Simulation summary

We ran r2SCAN on NbRhCoAg (Pmmm) and found that its longest Ag–X distance (X = first-shell neighbor) is 2.853 angstrom.